Within SCAN, Cd substituting for Ca in CaHfNi2 (P4/mmm) (25% Cd) is found to have a density of electronic states g(E) within roughly 0.4 eV on either side of the Fermi level of 0.578 states/eV per atom.